DFT results

Calculations on interstitial Si in 4H-SiC (space group P63mc) (4H polytype, charge +3, spin 1/2, about C3v symmetry, nucleus: C with 4 Si at 1.82 to 1.90 Å, 4.1 Å from the atom with the most spin, mean of 3 alike) with DD-PBE0 on HSE06 geometries (remark: this charge is never the stable one) yield a ¹³C isotropic hyperfine parameter a_iso of 25.5 MHz, an axial component b of the carbon-13 hyperfine tensor (A∥ = a + 2b) of 2.41 MHz and a net spin within the atom's Voronoi cell of 0.024 electrons.
Calculations on the N PKA in silicon nitride (β-Si₃N₄, 182-atom supercell, T = 0 K, single 56.3 eV recoil event, site not on a 3-fold axis, coordinated by 3 Si, initial velocity along [-0.03 -0.1 0.13 1], 60° from the vector to a bonded atom, Si lying 3.4 Å along and 0.3 Å off the recoil line) with r2SCAN molecular dynamics yield a PKA displacement at t = 2.43 fs of 0.67 Å, a PKA displacement at t = 3.67 fs of 0.99 Å, a PKA displacement at t = 5.37 fs of 1.43 Å, a PKA displacement at t = 7.62 fs of 1.96 Å, a PKA displacement at t = 11.89 fs of 2.49 Å and a PKA displacement at t = 17.38 fs of 2.22 Å.
With r2SCAN, we obtain for an H atom (of a hydroxyl; nearest O at 0.972 and 2.04 Å; its O has Ga at 1.88 Å (which has 5 O), In at 2.42 Å (5 O)) at interstitial H (charge -1; as a hydroxyl; nearest metals Ga at 2.4 Å, In at 2.8 Å, In at 2.9 Å, In at 3.1 Å and Ga at 3.1 Å) in amorphous In-Ga-Zn-O (In:Ga:Zn = 3:2:1) (remark: such values missed their lab check, which had only other elements; a learned potential made the glass; metals trap two of the electrons, and in HSE06 such forms are almost never as stable as charge +1; includes a lasting rearrangement of the glass) a ²H quadrupole coupling C_Q (eQV_zz/h) of 0.277 MHz and an EFG asymmetry parameter η of 0.04.
Calculations on Mn on Ta's site in Ta (space group Im-3m) with r2SCAN (remark: the same calculation in PBEsol missed its lab check) yield a principal value of the isotropic elastic dipole tensor, P (positive = expansive) of -9.4 eV.
Calculations on the aqueous Si(OSiH₃)₂(OH)-NHSiH₃ + HF + H₃O⁺ reaction (Si–N cleavage, silicon oxynitride cluster model) (3 additional explicit water molecules, 1 M preassociated etchant, associative pathway) with ωB97M-V/C-PCM//B3LYP-D4 (remark: this method missed its lab check; the change with temperature is unreliable; ωB97M-V's Si-N barriers are far below those from measured etch rates) yield a log10 of the Eyring rate constant per bond (s⁻¹) at 80 °C and 1 M preassociated etchant of 7.8.
With HSE06, we obtain for missing oxygen atom in amorphous In-Ga-Zn oxide with In, Ga and Zn in the atomic ratio 2:1:1 (structure 4, 171 atoms per cell, EF = EC, μ = ½E(O₂)) (remark: a learned potential made the glass; not checked against measurements; the highest saddle's energy is only estimated; corrected for the glass's own relaxation) a ΔEf(min) + ΔEm(long-range) for charge state +2 of 2.84 eV.
With scalar-relativistic LDA, we obtain for a neutral He atom interacting with a second neutral He atom in vacuum (lowest electronic state found, relative to the separated-atom limit) (remark: the same calculation in r2SCAN missed its lab check on noble gases' repulsion below 80 eV) an energy relative to the separated atoms at R = 0.05 Å of 925.2 eV, an energy relative to the separated atoms at R = 0.07 Å of 604.6 eV, an energy relative to the separated atoms at R = 0.1 Å of 371.6 eV, an energy relative to the separated atoms at R = 0.125 Å of 268.1 eV, an energy relative to the separated atoms at R = 0.15 Å of 202.7 eV and an energy relative to the separated atoms at R = 0.2 Å of 127.8 eV.
With B3LYP-D4/C-PCM with no outer waters, we obtain for aqueous [Bi(NH3)4(H2O)4]³⁺ (distorted dodecahedral, singlet) an oxygen–hydrogen bond length for the most positive hydrogen of 0.972 Å, a vibrational zero-point energy of 646.9 kJ/mol and a coordination number of Bi of 8.